First-principles data

crystal; symmetry; functional; result
Bi1 Cr2 Na1 O8; I-4m2, #119; r2SCAN meta-GGA; magnetic moment 0.00 μB per atom
YRhGa2; Cmcm; PET-OMAD, Reuss's bound at 300 K, on a structure that the potential relaxed and DFT didn't; Reuss bulk modulus at 300 K by a learned potential 92.1 GPa
B1 I5 Pb1; P4/n, #85; r2SCAN+rVV10; "density 5.13 g/cm³; energy above competing phases 70 meV/atom; cohesive energy 2.67 eV/atom"
Bi1 Cs2 K1; P63/mmc, #194; r2SCAN meta-GGA; "density 3.99 g/cm³; energy above competing phases -8 meV/atom; cohesive energy 1.65 eV/atom"
K1 Sn1 Zn1; P63/mmc, #194; r2SCAN+rVV10; magnetic moment 0.19 μB per atom
Ba3 Ca1 O12 Ti4; Amm2, #38; at 0 K, r2SCAN; "largest clamped Pockels coefficient r 79.77 pm/V; clamped n³r in the best direction 924.5 pm/V; largest clamped n³r over the permittivity along the field 9.91 pm/V"
Ba1 Li1 P1; P4/nmm, #129; r2SCAN+rVV10 with independent particles and HSE06's gap, at long wavelengths; "long-wave birefringence by independent particles 0.273; long-wave refractive index by independent particles 2.94"
antiperovskite Sc3TlC; -; r2SCAN meta-GGA; magnetic moment 0.00 μB per atom
Al1 Nb1 O3; P-6m2, #187; QSGW; least direct gap by QSGW 2.91 eV
Li1 Pb2 Rb1 Te3; R3m, #160; r2SCAN meta-GGA; electronic permittivity 9.53
Li2 Mg1 Si1 Te4; I-42m, #121; the Wannier-Mott model (on r2SCAN's masses and permittivity); "radius of the exciton by the Wannier-Mott model 10.8 Å; binding energy of the exciton by the Wannier-Mott model 0.118 eV"
Dy2 O2 Te1; C2/c, #15; r2SCAN meta-GGA; "density 8.38 g/cm³; energy above competing phases -128 meV/atom"